{"compound": "normal Si–Si bond in the vicinity of the Si₀.₅Ge₀.₅(001)/SiO₂ interface (Si₀.₅Ge₀.₅ at the in-plane lattice constant of Si)", "system": "1.6 Å into the Si0.5Ge0.5 from interface 1, total charge 0, reaction: Si-Si + HF → Si-F + H-Si", "method": "r2SCAN+rVV10", "remark": "one path at one site in one model; the products have a lower arrangement; not checked against measurements", "EFS relative to neutral site + HF(g) [eV]": -0.30}